SevenNet-l3i5 (machine-learned potential) predicts that a neutral Hf monovacancy (VHf) (site 2 of 3) in Hf₅ZrC₂N₄ (P3̄m1) (36-atom cell, from the pure elements) has a formation energy of 2.3 eV. PET-OMat-S (machine-learned potential) gives a neutral Al monovacancy (VAl) (site 3 of 3) in La₂Pt₃Al₄Sn (P4̄m2) (30-atom cell, from the pure elements) a formation energy of 0.9 eV. r2SCAN+SOC predicts that a neutral Au interstitial defect (Auᵢ) in trigonal barium disilicide (P3̄m1) (27-atom cell, Ba-rich) has a formation energy of 1.4 eV. DFT (PBEsol) predicts that a neutral Ti vacancy (next to 4 Co, 6 Ti and 4 Zn) in Ti4CoZn3 (P4/mmm) (32-atom cell, from the pure elements) has a formation energy of 1.6 eV. DFT (PBEsol) predicts that a neutral Ti-on-Ni antisite (site 1 of 3) in TiNi7 (P-6m2) (24-atom cell, Ni-rich) has a formation energy of -0.7 eV. r2SCAN meta-GGA predicts that a neutral Al antisite on the Mg site (AlMg) (site 2 of 7) in Mg₁₄AlSn (Amm2) (32-atom cell, from the pure elements) (remark: doubtful: the k-mesh, or the interpolation on it, may be too coarse) has a formation energy of 0.2 eV. HSE06+D3(BJ) predicts that a neutral S vacancy (site 2 of 3) in Mo3S3Se2Te (P1) (36-atom cell, from the pure elements) (remark: doubtful: it includes the strain energy of another functional's geometry) has a formation energy of 3.9 eV. r2SCAN meta-GGA gives a neutral Bi antisite on the Ag site (BiAg) in AgCuIn₂Bi₂ (F222) (36-atom cell, from the pure elements) a formation energy of 0.9 eV.